Computed values

According to r2SCAN+rVV10, the reaction O-Hf(NEtMe)3* + OH → O-Hf(NEtMe)2(NMeCHMe)* + H2O (hydrogen abstraction by a radical; following O-H* + Hf(NEtMe)4 → O-Hf(NEtMe)3* + HNEtMe; the grafted Hf is bonded to one O and one OH of the surface) on silanol-terminated SiO2(101) in the α-cristobalite structure, αOH = 4.9 OH/nm² (single silanols only) (1.63 nm² slab cell) (remark: not checked against measurements) has an E_rxn (separated products vs. separated reactants) of -1.32 eV. At the optB88-vdW//rev-vdW-DF2 level, cyclo[C(CHC)CHCHCHCH]* → cyclo[C(CHC)CCHCHCH]* + H* on Ru(0001) (remark: not checked against measurements) shows a reaction energy relative to isolated adsorbed species, without coadsorbate interactions of 0.67 eV. At the r2SCAN+rVV10//rev-vdW-DF2 level, the reaction Mo(CH2CHCH2)Cp(CO)* → Mo(CH2CHCH2)(Cp)* + CO* on Mo(111) (remark: this method puts whole depositions too far uphill) shows a reaction energy relative to isolated adsorbed species, without coadsorbate interactions of -0.20 eV. At the RPBE//r2SCAN+rVV10 level, the reaction H* + H* → H2(g) (recombinative desorption) at neighbouring atoms of two dimers in one row (Ge-H and Ge-H) on H-covered Si(001)-2×1, with its top layer of Ge (2.36 nm² slab cell) (remark: not checked against measurements) shows a reaction energy with products at infinite separation of 1.39 eV, a ΔEr to the adsorbed product state, prior to desorption of 1.40 eV and an energy cost of desorbing the gaseous product from the surface of -0.01 eV. According to PBE0-D3(BJ) on r2SCAN+rVV10 geometries, the reaction Si-O + HF → Si-F + H-O of one molecule with one Si-O bond in amorphous organosilicate dielectric (SiCOH) with a CH2 bridge fraction of 0.25 (model composition Si32C16O48H32) (attack at the Si of one SiO4 unit, 1.62 Å bond taken as typical, leaving O shared by 2 Si with a bridging angle of 144°) (remark: the same calculation in r2SCAN+rVV10 missed its lab check on reaction energies; the glass is a bond-switching model) has an energy change on reaction, starting from the free gas and the gas-free glass (negative when favoured) of 0.31 eV. According to rev-vdW-DF2, the elementary step SiF2I* + * → SiF2* + I* on C54-TiSi2(111) with Si termination (remark: not checked against measurements) has a reaction energy relative to isolated adsorbed species, without coadsorbate interactions of -0.09 eV. At the rev-vdW-DF2 level, loss of the cyclic CCH2CH2CHCHCH2CH2CH ligand from adsorbed Rh(cyclo-CCH2CH2CHCHCH2CH2CH) to the Rh(211) surface, leaving Rh* (remark: this method puts whole depositions too far uphill) shows a reaction energy relative to isolated adsorbed species, without coadsorbate interactions of 0.20 eV. According to r2SCAN+rVV10//rev-vdW-DF2, CH3C(CH2)CH3* → CH3C(CH2)CH2* + H* on the N-terminated ε-TaN(10-11) surface (remark: not checked against measurements) has a reaction energy relative to isolated adsorbed species, without coadsorbate interactions of -0.64 eV. According to RPBE//rev-vdW-DF2, the reaction CHCHCCHCH* → CHCHC* + C2H2* on Ni-terminated δ-Ni2Si(100) (axes b < a < c) (remark: not checked against measurements) has a reaction energy relative to isolated adsorbed species, without coadsorbate interactions of 0.52 eV. At the r2SCAN+rVV10//rev-vdW-DF2 level, NCH2CHN(a) → CH2CHN(a) + N(a) on NiAl(110)-Al/Ni (remark: not checked against measurements) shows a reaction energy relative to isolated adsorbed species, without coadsorbate interactions of 0.11 eV. At the RPBE//rev-vdW-DF2 level, the reaction Mo(NH3)Cl4* → Mo(NH3)Cl3* + Cl* on Mo/N-terminated β-Mo2N(001) (remark: this method puts whole depositions too far uphill) shows a reaction energy relative to isolated adsorbed species, without coadsorbate interactions of -0.06 eV. According to r2SCAN+rVV10//rev-vdW-DF2, the elementary step AlH(CH3)2Cl* + Ir(CO)3* → Al(CH3)2Cl* + IrH(CO)3* on Al/Ir-terminated IrAl(110) (remark: this method puts whole depositions too far uphill; a bond is so stretched that an adsorbate may be little more than its pieces) has a reaction energy relative to isolated adsorbed species, without coadsorbate interactions of 0.61 eV. According to optB88-vdW//rev-vdW-DF2, the elementary step CH3CCHCCH2* + * → CH3CCHCCH* + H* on NiSi2(111) with Si termination (remark: not checked against measurements) has a reaction energy relative to isolated adsorbed species, without coadsorbate interactions of 0.54 eV. At the optB88-vdW//rev-vdW-DF2 level, the reaction SiH* → H* + Si* on Ru/Si-terminated CsCl-type RuSi(110) (remark: not checked against measurements) shows a reaction energy relative to isolated adsorbed species, without coadsorbate interactions of 0.19 eV. According to RPBE//rev-vdW-DF2, the reaction SiC* → C* + Si* on Al-terminated γ-TiAl(110) (remark: not checked against measurements) has a reaction energy relative to isolated adsorbed species, without coadsorbate interactions of 0.57 eV. At the RPBE//r2SCAN+rVV10 level, the etch step (*N)2SiF2 + COF2(g) → (*N)SiF3 + *N(COF) (COF2 breaking the Si-N back bond; once the site has reacted with 1 HF) on amorphous Si3N4 with 4.3 F and 4.3 NH per nm² (at the Si that starts bonded to F at 1.58, F at 1.58, N at 1.72 and N at 1.74 Å, whose 1.72 Å bond breaks, 1.16 nm² cell) (remark: not checked against measurements; its edge-sharing tetrahedra may be unusually reactive; one patch of a glass that a learned potential made; one site of one small amorphous model; the surface is metastable, as it has a lower form) shows a ΔE_rxn from isolated reactants to product of -0.45 eV.